Relaxed structures from a DFT study of interstitial O near the interface of amorphous ZrO2 on amorphous Al2O3

They can include metastable forms and reference structures, such as a clean host or a free molecule. Learned potentials proposed many of the starting structures, and made any amorphous part.

A periodic cell (Al52O159Zr40, charge -2), relaxed in r2SCAN:
251
Lattice="11 0 0 0 11 0 0 0 23.5601" pbc="T T T"
Al 1.207 1.429 0.019
O 2.665 2.643 0.089
O 6.674 2.638 0.053
Zr 0.149 6.463 0.106
O 0.728 4.437 0.152
Zr 1.221 9.355 0.347
Zr 4.628 2.4 0.478
O 9.721 3.034 0.528
O 3.752 5.21 0.457
O 2.337 0.074 0.575
O 7.328 7.288 0.613
Zr 4.679 9.933 0.702
Zr 8.229 1.809 0.922
O 1.82 7.393 1.137
O 10.272 8.211 1.099
Zr 8.27 8.922 1.135
O 4.514 7.609 1.231
O 7.642 4.942 1.543
O 6.444 9.863 1.621
O 8.741 10.969 1.585
O 0.833 1.76 1.773
Zr 5.487 5.736 1.753
O 4.508 1.122 1.998
O 5.15 3.707 2.061
O 10.396 5.781 2.098
Zr 0.103 3.696 2.176
O 1.058 9.566 2.446
O 3.605 9.799 2.446
Zr 2.248 0.437 2.726
O 7.157 1.706 2.771
Zr 3.174 7.888 3.022
O 1.724 4.192 3.071
Zr 10.894 7.788 3.071
O 8.522 8.931 3.207
O 4.082 6.09 3.294
O 6.743 6.599 3.346
Zr 8.363 5.245 3.362
Zr 7.428 10.764 3.363
Zr 5.211 2.393 3.636
O 9.538 3.466 3.561
O 1.552 6.858 3.708
O 3.332 1.528 4.113
O 7.013 3.942 4.3
O 9.464 6.82 4.325
O 1.033 0.629 4.453
O 6.233 9.618 4.538
O 8.928 0.463 4.607
Zr 2.652 5.104 4.58
O 4.401 3.913 4.704
Zr 7.466 7.879 4.863
O 3.567 8.474 4.93
O 0.143 8.787 4.89
Zr 8.333 2.447 5.094
O 6.369 1.529 5.25
Zr 10.583 10.602 5.497
O 1.847 3.429 5.642
O 7.44 6.026 5.855
Zr 2.337 1.414 5.954
Zr 5.761 4.751 6.018
O 8.901 8.912 5.972
O 1.395 5.975 6.122
Zr 10.541 7.202 6.24
Zr 4.741 9.418 6.172
O 4.131 0.385 6.286
O 10.094 2.187 6.304
O 10.001 5.189 6.341
O 4.017 5.925 6.402
O 6.473 8.361 6.671
O 7.616 3.412 6.779
O 1.319 10.832 6.803
Zr 0.602 4.105 7.096
O 4.772 3.233 7.221
Zr 5.731 1.408 7.412
O 7.803 0.787 7.525
O 0.938 8.095 7.496
O 9.93 10.511 7.537
Zr 7.832 9.673 7.605
Zr 8.354 5.179 7.676
Zr 2.699 6.861 7.673
O 1.458 2.329 7.901
O 9.288 7.174 7.912
O 3.671 8.717 7.914
O 6.288 5.258 8.039
O 5.807 10.376 7.984
Zr 9.557 1.635 8.21
O 9.91 3.779 8.48
O 1.453 5.375 8.519
Zr 0.695 9.876 8.51
O 3.844 0.958 8.814
Zr 4.997 4.12 9.085
O 6.087 2.333 9.282
O 4.001 5.999 9.419
O 10.952 0.721 9.525
O 8.332 9.324 9.513
Zr 4.25 10.04 9.519
Zr 2.18 1.766 9.743
O 8.42 5.529 9.722
O 3.11 3.633 9.826
O 2.142 10.382 9.867
Zr 9.398 7.399 10.005
O 8.883 2.137 10.097
O 5.741 8.483 10.133
O 10.975 8.708 10.063
O 2.208 7.39 10.211
Zr 2.02 5.338 10.487
O 0.713 3.703 10.605
Zr 9.535 4.019 10.638
O 5.689 10.918 10.737
Zr 4.442 7.223 11.036
O 5.545 4.015 11.125
O 10.602 6.063 11.096
Zr 7.178 9.618 11.209
Zr 5.642 1.855 11.268
O 3.692 1.591 11.422
Zr 10.066 0.832 11.466
O 3.628 9.035 11.473
Zr 1.5 8.944 11.562
O 1.233 1.419 11.697
O 8.387 7.878 11.655
O 8.035 0.419 11.917
O 8.196 4.408 12.194
O 3.217 5.947 12.225
O 6.135 6.585 12.201
O 10.112 2.683 12.283
Al 0.822 3.123 12.302
Al 6.492 4.852 12.288
O 10.845 10.096 12.256
Al 2.703 1.208 12.855
Al 10.748 6.264 12.885
O 1.109 7.441 12.967
O 6.323 2.105 13.132
O 0.618 4.734 13.116
Al 7.498 7.36 13.172
O 6.907 9.118 13.187
O 2.049 10.459 13.263
O 2.159 2.869 13.472
Al 7.957 1.326 13.58
O 9.086 6.307 13.69
O 9.681 0.69 13.844
Al 2.717 6.637 13.827
O 4.152 0.632 13.856
Al 0.23 10.621 14.016
Al 8.371 4.564 14.139
O 6.607 4.803 14.056
O 3.451 8.216 14.292
Al 3.433 10.007 14.358
O 8.547 2.823 14.487
Al 5.471 1.445 14.734
Al 1.434 4.014 14.737
O 6.978 0.405 14.77
O 4.31 6.021 14.794
Al 6.855 9.64 14.89
O 0.736 1.141 15.01
O 6.799 7.461 14.995
Al 10.118 2.066 15.054
O 1.73 5.796 15.118
O 0.048 9.408 15.204
Al 5.397 4.783 15.318
O 10.736 3.806 15.394
Al 4.868 7.629 15.383
O 5.126 3.068 15.482
O 5.145 9.483 15.495
O 8.278 9.286 15.915
O 2.867 10.673 15.878
O 8.347 5.291 16.019
O 2.231 3.065 16.065
Al 2.071 1.242 16.158
Al 8.252 7.364 16.18
O 10.006 7.079 16.435
O 9.551 1.258 16.532
O 5.106 0.941 16.601
Al 10.069 4.986 16.627
Al 0.023 8.53 16.656
Al 1.81 6.13 16.849
Al 9.07 10.564 16.845
Al 4.32 10.396 16.979
O 5.864 5.084 17.051
Al 5.384 2.552 17.202
O 4.654 7.441 17.188
O 1.568 7.827 17.334
O 3.116 5.152 17.378
Al 7.542 4.594 17.534
O 7.06 2.847 17.555
O 0.46 5.323 17.658
O 2.539 1.449 17.835
Al 8.593 2.009 17.811
Al 2.677 3.326 17.79
O 9.328 3.802 17.805
O 7.535 7.5 17.791
O 10.421 9.885 17.792
O 7.963 0.233 18.056
Al 4.597 5.791 18.206
O 5.605 9.823 18.152
Al 5.93 8.106 18.28
O 3.042 10.013 18.267
O 4.377 3.185 18.472
Al 2.216 8.608 18.816
O 1.498 3.443 19.151
O 7.95 5.236 19.172
Al 6.844 10.531 19.184
Al 2.784 0.42 19.335
Al 0.571 4.903 19.383
O 5.723 6.792 19.422
O 8.979 2.137 19.509
Al 10.853 10.538 19.464
Al 7.96 7.015 19.561
O 3.732 5.321 19.731
O 0.818 9.096 19.804
O 1.093 0.732 19.909
Al 8.908 3.896 19.852
O 9.604 7.378 19.86
O 7.202 8.983 19.945
O 1.179 6.395 20.057
O 3.194 7.967 20.101
O 3.351 1.798 20.368
Al 4.176 3.627 20.352
O 6.539 0.769 20.457
O 10.438 4.327 20.636
O 5.851 4.385 20.564
Al 0.071 7.7 20.599
O 9.502 10.838 20.558
Al 1.612 2.444 20.666
O 3.943 10.482 20.651
Al 2.823 6.321 20.835
Al 8.236 1.406 20.915
Al 5.776 6.051 21.154
Al 4.807 0.909 21.311
O 2.601 3.934 21.39
O 7.361 6.898 21.374
Al 4.069 8.85 21.411
O 8.181 3.268 21.457
Al 7.169 8.63 21.693
O 4.976 2.655 21.857
O 4.342 6.847 21.9
Al 6.511 3.586 22.046
O 0.492 2.341 22.115
O 0.227 8.076 22.328
O 5.619 9.111 22.321
Al 9.588 10.61 22.294
Al 10.307 3.764 22.502
O 2.012 6.175 22.493
O 8.503 0.948 22.599
O 8.51 9.271 22.643
O 6.312 5.157 22.891
O 9.493 5.462 22.888
O 4.856 0.521 23.05
O 3.082 8.835 22.963
Al 2.438 4.372 23.097
O 0.08 10.886 23.135
Al 7.854 5.779 23.475
Al 3.349 6.963 23.518

A periodic cell (Al52O159Zr40, charge +2), relaxed in r2SCAN:
251
Lattice="11 0 0 0 11 0 0 0 23.5601" pbc="T T T"
Al 3.487 7.081 0.015
O 0.694 4.512 0.154
Zr 10.992 6.53 0.234
Zr 1.116 9.477 0.291
Zr 4.618 2.266 0.404
O 2.343 0.13 0.546
O 3.825 5.367 0.534
O 9.582 3.103 0.579
O 6.897 7.191 0.578
Zr 8.1 1.788 0.807
Zr 7.885 8.908 1.025
O 8.728 10.861 0.989
O 9.778 8.081 1.071
Zr 4.415 10.029 1.074
O 1.322 7.652 1.477
O 4.306 7.751 1.493
O 0.851 1.904 1.641
O 7.434 4.96 1.587
O 6.256 9.896 1.828
Zr 5.406 5.778 1.91
O 4.311 1.042 1.981
O 5.012 3.63 2.04
O 10.167 5.692 2.124
Zr 10.998 3.747 2.168
O 0.578 9.969 2.275
O 6.98 1.504 2.579
O 3.214 9.818 2.749
Zr 2.037 0.593 2.755
Zr 10.625 8.228 2.935
O 1.669 4.282 3.022
O 8.431 9.04 3.118
Zr 2.969 7.876 3.33
Zr 8.363 5.317 3.352
O 3.944 6.099 3.416
O 6.67 6.66 3.406
Zr 5.218 2.315 3.556
O 9.537 3.57 3.648
Zr 7.328 10.729 3.614
O 1.165 7.114 3.96
O 3.328 1.541 4.125
O 9.069 0.703 4.191
O 6.973 3.864 4.204
O 9.397 6.992 4.33
O 1.006 0.733 4.509
O 5.972 9.473 4.501
Zr 2.734 4.83 4.567
O 4.456 3.795 4.737
Zr 7.464 7.886 4.892
O 10.893 9.038 4.887
Zr 8.375 2.477 5.029
O 6.54 1.34 5.147
O 3.403 8.252 5.297
Zr 10.399 10.849 5.51
O 1.768 3.321 5.636
O 7.559 5.935 5.721
O 8.413 9.667 5.69
Zr 0.062 7.12 5.779
Zr 2.423 1.391 5.977
Zr 5.888 4.665 5.979
O 1.662 5.829 6.054
Zr 4.799 9.404 6.219
O 10.053 1.948 6.301
O 4.238 0.391 6.35
O 10.204 5.324 6.41
O 4.204 5.801 6.465
O 7.694 3.447 6.723
O 6.487 8.236 6.681
O 1.467 10.796 6.797
O 4.907 3.179 7.207
Zr 0.714 4.092 7.197
O 1.01 8.024 7.362
Zr 5.852 1.357 7.486
Zr 2.901 6.888 7.504
Zr 8.463 5.261 7.572
O 10.049 10.389 7.554
O 7.861 0.715 7.732
Zr 7.917 9.494 7.657
O 8.991 7.468 7.848
O 1.607 2.301 7.939
O 6.4 5.305 8.003
O 3.693 8.739 8
O 5.891 10.273 7.986
Zr 9.621 1.526 8.278
O 10.007 3.701 8.428
Zr 0.91 9.846 8.383
O 1.534 5.474 8.473
O 4.118 0.999 8.986
Zr 5.065 4.203 9.005
O 6.248 2.466 9.248
O 3.924 6.193 9.418
O 0.09 0.639 9.543
O 8.591 5.537 9.621
Zr 4.394 9.999 9.564
O 3.199 3.689 9.746
O 8.698 9.423 9.65
Zr 2.279 1.733 9.808
Zr 9.442 7.358 9.922
O 2.281 10.432 9.869
O 9.028 2.096 10.149
O 1.67 7.674 10.099
O 0.379 8.383 10.114
O 5.985 8.458 10.123
Zr 2.041 5.319 10.413
O 0.883 3.638 10.625
Zr 9.622 3.994 10.636
O 5.839 10.901 10.831
Zr 5.631 1.875 11.086
O 5.551 4.13 11.06
O 10.721 5.97 11.056
Zr 4.784 7.136 11.051
Zr 7.42 9.649 11.224
O 3.751 8.87 11.314
Zr 10.243 0.846 11.49
O 3.714 1.687 11.476
O 8.523 7.787 11.604
O 1.331 1.409 11.809
Zr 1.689 9.001 11.839
O 8.266 0.382 11.973
O 3.153 6.145 12.02
O 8.282 4.385 12.143
O 6.311 6.486 12.236
O 10.242 2.739 12.291
Al 6.573 4.714 12.323
O 0.015 10.081 12.32
Al 0.953 3.167 12.383
Al 10.802 6.238 12.847
O 6.493 2.175 12.909
Al 2.793 1.258 12.954
O 1.089 7.476 13.04
O 0.799 4.805 13.177
Al 7.659 7.309 13.155
O 7.15 9.078 13.162
Al 8.158 1.377 13.527
O 2.183 10.463 13.452
O 2.285 2.922 13.567
O 9.174 6.251 13.671
O 4.298 0.655 13.805
Al 2.775 6.588 13.767
O 9.873 0.757 13.858
O 6.656 4.576 14.088
O 3.511 8.202 14.084
Al 0.344 10.696 14.124
Al 8.444 4.552 14.212
Al 5.658 1.569 14.384
O 8.689 2.823 14.479
O 4.421 5.852 14.501
Al 3.693 10.025 14.492
O 7.055 0.5 14.692
Al 6.928 9.728 14.794
Al 1.567 4.128 14.852
O 6.844 7.26 14.87
O 0.915 1.216 15.07
Al 10.27 2.144 15.104
Al 4.946 7.542 15.085
O 2.003 5.864 15.238
O 5.269 9.404 15.223
Al 5.387 4.609 15.302
O 10.859 3.874 15.468
O 10.849 9.668 15.456
O 5.227 2.783 15.604
O 8.243 9.208 15.84
O 8.456 5.208 15.983
O 3.196 10.883 15.997
Al 8.2 7.358 16.099
Al 2.226 1.398 16.221
O 2.423 3.235 16.167
O 9.966 7.117 16.397
O 9.698 1.246 16.513
Al 10.261 5.237 16.617
Al 9.323 10.447 16.6
O 4.276 7.284 16.732
Al 0.046 8.48 16.755
O 5.814 4.885 17.049
Al 2.335 6.334 16.98
Al 5.535 2.437 17.396
O 1.62 7.96 17.402
O 7.277 2.901 17.546
Al 7.605 4.726 17.502
O 0.747 5.574 17.516
Al 4.156 10.504 17.468
O 7.283 7.165 17.618
O 5.396 0.742 17.694
Al 8.554 1.713 17.743
O 8.002 0.053 17.766
O 2.497 1.588 17.927
Al 5.528 7.643 17.924
O 10.311 9.704 17.886
Al 2.531 3.444 17.962
O 9.608 4.456 18.142
O 3.177 5.213 18.093
O 5.369 9.359 18.113
O 2.72 10.148 18.459
O 4.374 3.177 18.598
Al 4.872 4.995 18.65
Al 6.7 10.412 18.75
Al 2.014 8.682 18.98
O 1.146 3.599 19.09
Al 0.147 5.084 19.177
O 7.578 5.173 19.239
O 9.171 2.097 19.316
O 5.277 6.624 19.314
Al 7.922 7.056 19.403
Al 2.456 0.639 19.474
O 7.503 8.954 19.534
Al 10.585 10.411 19.519
O 0.662 0.774 19.689
O 9.636 6.964 19.686
Al 8.79 3.888 19.761
O 0.596 9.03 19.965
O 4.168 0.158 20.157
O 2.984 7.863 20.182
O 6.745 0.495 20.259
O 0.993 6.256 20.268
Al 0.782 2.446 20.402
O 5.246 4.472 20.445
O 2.554 2.087 20.551
Al 3.868 3.228 20.615
Al 8.296 1.306 20.689
O 10.279 4.163 20.735
Al 10.884 7.593 20.686
O 9.391 10.787 20.726
O 7.772 3.083 20.978
Al 2.579 6.3 21.045
O 3.138 10.461 21.005
Al 5.719 6.114 21.113
O 7.192 7.086 21.114
Al 7.146 8.835 21.245
Al 5.387 0.396 21.446
O 2.901 4.562 21.392
Al 3.897 8.792 21.423
O 5.527 9.472 21.554
O 5.001 2.293 21.65
Al 6.349 3.502 21.823
O 4.35 6.983 21.939
O 0.352 2.414 22.157
O 0.046 8.074 22.406
O 8.374 1.162 22.459
O 6.401 5.115 22.517
Al 10.287 3.849 22.586
O 8.201 9.301 22.563
Al 9.344 10.695 22.572
O 1.986 6.405 22.789
O 9.364 5.495 22.936
O 0.052 10.954 23.041
O 3.115 8.866 23.117
O 5.096 0.355 23.215
Al 2.463 4.55 23.166
Al 1.243 1.505 23.453
O 2.73 2.779 23.462
O 6.554 2.765 23.515
Al 7.702 5.728 23.516

A periodic cell (Al52O159Zr40), relaxed in r2SCAN:
251
Lattice="11 0 0 0 11 0 0 0 23.5601" pbc="T T T"
Al 3.256 7.111 0.141
O 0.696 4.499 0.162
Zr 0.013 6.544 0.19
Zr 4.63 2.26 0.405
Zr 1.098 9.456 0.364
O 9.588 3.111 0.547
O 2.331 0.126 0.594
O 3.726 5.392 0.573
O 7.055 7.241 0.567
Zr 8.124 1.79 0.827
O 8.805 10.888 1.008
O 10.061 8.264 1.063
Zr 8.009 8.938 1.053
Zr 4.478 9.996 1.069
O 1.649 7.523 1.318
O 4.381 7.77 1.453
O 7.425 4.973 1.603
O 0.853 1.925 1.659
O 6.347 9.906 1.792
Zr 5.356 5.801 1.892
O 4.356 1.06 1.98
O 5.007 3.651 2.008
O 10.192 5.834 2.134
Zr 0.014 3.783 2.165
O 0.763 9.795 2.399
O 7.002 1.526 2.591
O 3.345 9.859 2.749
Zr 2.087 0.586 2.764
O 1.624 4.319 3.082
Zr 10.613 8.076 3.059
O 8.482 8.995 3.117
Zr 2.944 7.921 3.283
Zr 8.304 5.319 3.39
O 3.921 6.138 3.389
O 6.638 6.678 3.403
Zr 5.202 2.362 3.564
O 9.503 3.586 3.587
Zr 7.348 10.736 3.635
O 1.198 7.079 3.961
O 3.318 1.573 4.116
O 9.092 0.725 4.151
O 6.942 3.875 4.207
O 9.361 6.961 4.39
O 0.99 0.742 4.473
O 5.977 9.469 4.483
Zr 2.682 4.961 4.624
O 4.417 3.875 4.701
Zr 7.445 7.897 4.897
Zr 8.367 2.48 5.006
O 10.845 8.969 4.984
O 6.52 1.339 5.117
O 3.385 8.347 5.209
Zr 10.404 10.848 5.513
O 8.368 9.747 5.605
O 1.814 3.373 5.653
O 7.522 5.938 5.705
Zr 2.36 1.39 5.981
Zr 5.832 4.713 5.993
Zr 10.923 7.133 6.04
O 1.611 5.894 6.169
Zr 4.749 9.404 6.194
O 4.169 0.381 6.29
O 10.023 1.942 6.279
O 10.196 5.168 6.29
O 4.167 5.876 6.465
O 7.704 3.431 6.703
O 6.512 8.271 6.689
O 1.313 10.849 6.779
O 4.864 3.224 7.197
Zr 0.738 4.112 7.22
Zr 5.752 1.391 7.473
Zr 8.496 5.233 7.54
O 1.092 8.071 7.451
O 9.348 7.334 7.628
Zr 7.816 9.676 7.587
O 9.925 10.438 7.561
O 7.779 0.792 7.688
Zr 2.875 6.884 7.687
O 1.567 2.309 7.919
O 5.827 10.326 7.946
O 6.431 5.271 7.982
O 3.752 8.724 8.002
Zr 9.551 1.605 8.268
O 10.003 3.727 8.424
Zr 0.75 9.863 8.453
O 1.536 5.445 8.553
O 3.993 0.996 8.869
Zr 5.092 4.21 9.042
O 6.177 2.412 9.245
O 4.1 6.058 9.432
O 10.997 0.723 9.528
O 8.416 9.298 9.503
O 8.607 5.587 9.568
Zr 4.318 10.049 9.565
Zr 2.253 1.776 9.786
O 3.209 3.646 9.777
O 2.198 10.431 9.826
Zr 9.481 7.45 9.903
O 8.938 2.175 10.138
O 0.07 8.716 10.055
O 5.805 8.501 10.173
O 2.294 7.412 10.295
Zr 2.113 5.343 10.509
O 0.819 3.704 10.64
Zr 9.605 4.057 10.633
O 5.848 10.962 10.691
Zr 5.647 1.897 11.145
O 5.597 4.055 11.085
O 10.672 6.066 11.086
Zr 4.498 7.269 11.086
Zr 7.305 9.623 11.197
O 3.719 1.599 11.439
Zr 10.195 0.847 11.483
O 3.692 9.125 11.46
O 8.473 7.842 11.591
Zr 1.575 8.958 11.582
O 1.303 1.434 11.761
O 8.224 0.355 11.951
O 8.252 4.468 12.154
O 3.265 5.915 12.201
O 6.189 6.567 12.218
O 10.189 2.732 12.286
Al 6.527 4.831 12.305
O 10.96 10.106 12.319
Al 0.899 3.171 12.37
Al 2.758 1.223 12.911
Al 10.792 6.289 12.865
O 6.496 2.136 12.964
O 1.149 7.466 13.015
Al 7.58 7.351 13.123
O 0.718 4.797 13.194
O 7.012 9.108 13.168
O 2.134 10.477 13.422
Al 8.132 1.349 13.54
O 2.248 2.908 13.536
O 9.133 6.321 13.687
O 4.287 0.645 13.787
Al 2.767 6.598 13.802
O 9.833 0.747 13.871
O 6.629 4.617 14.069
O 3.567 8.191 14.12
Al 0.336 10.679 14.085
Al 8.42 4.566 14.163
Al 5.641 1.533 14.418
Al 3.626 10.023 14.43
O 8.663 2.833 14.473
O 4.404 5.859 14.646
O 7.043 0.47 14.731
Al 1.543 4.117 14.83
Al 6.877 9.696 14.84
O 6.8 7.324 14.898
O 0.877 1.22 15.063
Al 10.243 2.138 15.095
O 1.966 5.857 15.247
Al 4.924 7.538 15.164
Al 5.399 4.604 15.323
O 5.203 9.476 15.397
O 10.841 9.664 15.445
O 10.846 3.857 15.479
O 5.231 2.79 15.605
O 8.242 9.194 15.843
O 3.132 10.867 15.941
O 8.442 5.22 15.97
O 2.413 3.232 16.147
Al 8.209 7.332 16.089
Al 2.208 1.384 16.194
O 9.98 7.1 16.4
O 9.676 1.241 16.512
Al 10.261 5.218 16.608
Al 9.332 10.437 16.58
Al 0.054 8.472 16.74
O 4.272 7.327 16.819
Al 2.315 6.296 16.991
O 5.84 4.889 17.07
Al 4.289 10.357 17.249
Al 5.529 2.401 17.382
O 1.619 7.932 17.386
Al 7.631 4.703 17.507
O 0.746 5.524 17.524
O 5.376 0.709 17.563
O 7.27 2.878 17.559
O 7.321 7.153 17.645
O 8.028 0.024 17.799
Al 8.55 1.694 17.758
O 2.484 1.591 17.898
Al 2.519 3.427 17.949
O 10.321 9.694 17.872
Al 5.57 7.615 17.972
O 9.593 4.427 18.122
O 3.194 5.182 18.089
O 5.478 9.33 18.149
O 2.865 10.101 18.369
O 4.399 3.154 18.608
Al 4.897 4.971 18.659
Al 6.787 10.336 18.814
Al 2.099 8.678 18.935
O 1.146 3.563 19.114
Al 0.148 5.058 19.194
O 7.596 5.154 19.247
O 9.184 2.096 19.323
O 5.295 6.592 19.349
Al 2.567 0.582 19.39
Al 7.961 7.015 19.434
Al 10.634 10.385 19.5
O 7.585 8.909 19.613
O 0.752 0.708 19.654
O 9.681 6.925 19.679
Al 8.8 3.881 19.771
O 0.659 9.008 19.909
O 4.238 0.103 20.151
O 1.062 6.24 20.199
O 3.036 7.848 20.154
O 6.783 0.473 20.266
Al 0.884 2.35 20.386
O 2.635 2.024 20.51
O 5.298 4.447 20.463
Al 3.923 3.19 20.593
Al 10.96 7.569 20.637
Al 8.325 1.303 20.703
O 10.255 4.235 20.742
O 9.459 10.809 20.718
O 7.804 3.08 21.011
Al 2.638 6.275 21.012
O 3.179 10.415 20.966
O 7.209 7.027 21.149
Al 5.699 6.099 21.166
Al 7.182 8.772 21.316
O 2.944 4.518 21.363
Al 5.421 0.367 21.455
Al 3.915 8.748 21.45
O 5.046 2.267 21.643
O 5.563 9.427 21.599
Al 6.371 3.494 21.844
O 4.308 6.95 21.97
O 0.384 2.413 22.119
O 0.063 8.056 22.351
O 8.379 1.132 22.467
Al 10.304 3.851 22.563
O 6.375 5.104 22.584
O 8.283 9.294 22.57
Al 9.397 10.701 22.555
O 1.933 6.338 22.685
O 9.382 5.505 22.952
Al 2.46 4.533 23.131
O 3.084 8.881 23.107
O 0.085 10.964 23.058
O 5.098 0.346 23.211
O 2.736 2.762 23.446
Al 1.247 1.5 23.471
O 6.575 2.744 23.523
Al 7.721 5.721 23.537
